Computed values

crystal & system & method & remark & segregation energy at the most stable site, relative to the most stable site in bulk W (negative = bound) [eV] \\
\hline
C at the Σ3 (111)[1-10] symmetric tilt grain boundary in bcc W & number of solute atoms per unit GB area = 1.44 nm⁻² & DFT (PBEsol) & the same calculation in r2SCAN missed its lab check & -3.11 \\